Relaxed structures from a DFT study of the reaction SnH2* → Sn* + H2(g) (elimination from an adsorbed fragment; the group's H leaves with one of its own H atoms) bridging the two atoms of one dimer (Ge and Ge) on otherwise clean Ge(001)-2×1

They can include metastable forms and reference structures, such as a clean host or a free molecule. Learned potentials proposed many of the starting structures, and made any amorphous part.

A slab (Ge112H32Sn), relaxed in r2SCAN+rVV10 with the first 64 atoms held:
145
Lattice="16.001 0 0 0 16.001 0 0 0 25" pbc="T T F"
H 2 0.829 6
H 6 0.829 6
H 10.001 0.829 6
H 14.001 0.829 6
H 2 3.171 6
H 6 3.171 6
H 10.001 3.171 6
H 14.001 3.171 6
H 2 4.829 6
H 6 4.829 6
H 10.001 4.829 6
H 14.001 4.829 6
H 2 7.171 6
H 6 7.171 6
H 10.001 7.171 6
H 14.001 7.171 6
H 2 8.83 6
H 6 8.83 6
H 10.001 8.83 6
H 14.001 8.83 6
H 2 11.172 6
H 6 11.172 6
H 10.001 11.172 6
H 14.001 11.172 6
H 2 12.83 6
H 6 12.83 6
H 10.001 12.83 6
H 14.001 12.83 6
H 2 15.172 6
H 6 15.172 6
H 10.001 15.172 6
H 14.001 15.172 6
Ge 2 2 7
Ge 6 2 7
Ge 10.001 2 7
Ge 14.001 2 7
Ge 2 6 7
Ge 6 6 7
Ge 10.001 6 7
Ge 14.001 6 7
Ge 2 10.001 7
Ge 6 10.001 7
Ge 10.001 10.001 7
Ge 14.001 10.001 7
Ge 2 14.001 7
Ge 6 14.001 7
Ge 10.001 14.001 7
Ge 14.001 14.001 7
Ge 0 2 8.414
Ge 4 2 8.414
Ge 8.001 2 8.414
Ge 12.001 2 8.414
Ge 0 6 8.414
Ge 4 6 8.414
Ge 8.001 6 8.414
Ge 12.001 6 8.414
Ge 0 10.001 8.414
Ge 4 10.001 8.414
Ge 8.001 10.001 8.414
Ge 12.001 10.001 8.414
Ge 0 14.001 8.414
Ge 4 14.001 8.414
Ge 8.001 14.001 8.414
Ge 12.001 14.001 8.414
Ge 12.012 -0.001 9.826
Ge 15.944 0.002 9.822
Ge 4.055 3.997 9.817
Ge 7.992 4.003 9.835
Ge 12.052 4.003 9.837
Ge 15.972 4.005 9.835
Ge 4.01 7.996 9.815
Ge 7.946 8.001 9.826
Ge 12.022 7.995 9.817
Ge 15.953 7.993 9.81
Ge 4.063 12.007 9.818
Ge 7.978 12.004 9.821
Ge 12.05 12.001 9.826
Ge 15.997 12.007 9.816
Ge 4.027 15.995 9.835
Ge 7.939 15.999 9.83
Ge 1.973 0.002 11.145
Ge 2.026 4.003 11.143
Ge 1.971 8 11.141
Ge 9.988 7.988 11.142
Ge 2.036 12.006 11.143
Ge 10.015 12.011 11.148
Ge 10.03 4.013 11.185
Ge 9.971 15.993 11.154
Ge 13.973 0.018 11.322
Ge 6.02 3.981 11.318
Ge 5.962 7.986 11.307
Ge 13.991 7.972 11.296
Ge 6.022 12.007 11.324
Ge 14.036 12.013 11.302
Ge 14.009 4.02 11.355
Ge 5.987 15.975 11.358
Ge 1.996 2.004 12.531
Ge 1.988 6.002 12.536
Ge 2.007 10.002 12.526
Ge 9.964 9.994 12.498
Ge 2.01 14.004 12.539
Ge 9.988 1.991 12.553
Ge 9.999 6.033 12.583
Ge 9.969 13.987 12.551
Ge 5.978 9.99 12.739
Ge 14.063 9.983 12.698
Ge 5.998 1.989 12.795
Ge 13.993 2.011 12.802
Ge 5.974 5.981 12.759
Ge 13.963 6.025 12.835
Ge 6.042 13.973 12.845
Ge 14.029 14.012 12.768
Ge 11.976 10.127 13.949
Ge 8.052 9.882 14.033
Ge 8.076 1.845 14.149
Ge 0.085 1.876 14.128
Ge 3.907 2.119 14.125
Ge 11.906 2.188 14.147
Ge 3.908 5.858 14.123
Ge 0.075 6.138 14.133
Ge 8.034 6.1 14.113
Ge 0.092 9.868 14.111
Ge 3.919 10.119 14.112
Ge 3.925 13.855 14.141
Ge 11.921 14.02 14.074
Ge 0.094 14.135 14.133
Ge 11.863 6.012 14.213
Ge 8.158 14.042 14.208
Ge 0.979 4.008 14.917
Ge 8.966 3.991 14.911
Ge 3.019 7.991 14.905
Ge 0.983 11.997 14.905
Ge 3.017 15.986 14.916
Ge 10.971 0.086 14.968
Ge 11.007 8.188 15.106
Ge 8.713 11.87 15.333
Ge 11.489 12.007 15.416
Ge 0.625 0.006 15.745
Ge 3.371 3.992 15.739
Ge 11.339 4.061 15.745
Ge 0.628 8.007 15.737
Ge 8.486 8.039 15.662
Ge 3.374 11.978 15.74
Ge 8.594 15.979 15.78
Sn 10.127 10.352 17.056
